Task: estimate the revTPSS result for Bi on the Si site (site 1 of 3) in ordered Sn0.25Si0.25Ge0.5 [Pm] (substituted fraction x = 1/6) (remark: doubtful: it includes the strain energy of another functional's geometry).
Answer: substitution energy 0.8 eV

Task: estimate the PET-MAD-S 1.6 (machine-learned potential) result for Sn on the Pb site in PbSiGe2 [R3m] (substituted fraction x = 1/7).
Answer: substitution energy -0.6 eV

Task: estimate the rev-vdW-DF2 result for Al on the Ge site in GeSe2 (germanium(IV) selenide) [P-3m1] (substituted fraction x = 1/9).
Answer: substitution energy -1.3 eV

Q: What does PBE give for Au on the Mg site in β-NaFeO2-type magnesium silicon nitride (substituted fraction x = 1/8)?
A: The substitution energy is 5.2 eV.

Task: estimate the AM05 result for Te on the Sb site in yttrium platinum bismuth antimonide (Y2Pt2BiSb) [R3m] (substituted fraction x = 1/4) (remark: doubtful: it includes the strain energy of another functional's geometry).
Answer: substitution energy 0.7 eV

Q: What does PBEsol give for Mo substituting for Mn in Mn2AlB2 MAB phase [Cmmm] (1 in 10)?
A: The substitution energy is 0.6 eV.

Q: What does rev-vdW-DF2 give for F substituting for S in NbWS2Se2 [P-6m2] (1 in 8) (remark: doubtful: it includes the strain energy of another functional's geometry)?
A: The substitution energy is -1.8 eV.

Q: What does AM05 give for In on the Al site (next to 8 Al, 2 Ti and 2 W) in intermetallic TiWAl6 [C2/m] (substituted fraction x = 1/18) (remark: doubtful: it includes the strain energy of another functional's geometry)?
A: The substitution energy is 1.1 eV.

Task: estimate the PBEsol result for Fe on the Ru site in intermetallic Co3Ru [P6_3/mmc] (substituted fraction x = 1/6).
Answer: substitution energy -0.3 eV

Task: estimate the MACE-MPA-0 (machine-learned potential) result for Br on the S site (site 1 of 2) in ordered CuInS1.5Se0.5 [C2] (substituted fraction x = 1/12).
Answer: substitution energy 0.4 eV

Q: What does SevenNet-0 (machine-learned potential) give for Ag substituting for Ru in TiNbRu2 [Fm-3m] (1 in 16)?
A: The substitution energy is 2.1 eV.

Task: estimate the r2SCAN result for Ti on the Zr site in ZrNb2CN2 [C2/m] (substituted fraction x = 1/5).
Answer: substitution energy 0.1 eV

Q: What does PET-OMat-S (machine-learned potential) give for Ca substituting for Ba in Ba2ZrRuO6 [P4/mmm] (1 in 8)?
A: The substitution energy is 0.4 eV.

Q: What does PET-OMat-S+D3(BJ) (machine-learned potential) give for Sb on the Se site in TiSnS3Se [P3m1] (substituted fraction x = 1/4)?
A: The substitution energy is 1.8 eV.

Task: estimate the PBEsol result for Ti on the W site (site 2 of 2) in ordered W0.5Mo0.5N [P3m1] (substituted fraction x = 1/8).
Answer: substitution energy -2.9 eV

Task: estimate the PET-OMat-S (machine-learned potential) result for Al substituting for Zn (site 4 of 5) in Zn5S4Se [Cm] (1 in 15).
Answer: substitution energy 0.1 eV